{"formula": "bare W(110)", "case": "tetrakis(dimethylamido)hafnium adsorbed on a full inhibitor layer of pyrrole (bound by pyrrole → C4H4N* + ½ H2; 4.7 per nm²), less one molecule per cell,, 1.48 nm² cell", "xc": "optB88-vdW//r2SCAN+rVV10", "remark": "not checked against measurements", "molecular adsorption energy (negative if bound) [eV]": -1.32}
{"formula": "individual Cu ad-atom on Cu(111) whose topmost layer has one in four atoms replaced by W", "xc": "r2SCAN+rVV10", "remark": "this method missed its lab check on metal adatoms; the added element's arrangement is assumed", "adsorption energy from the free atom (negative if bound) [eV]": -3.379}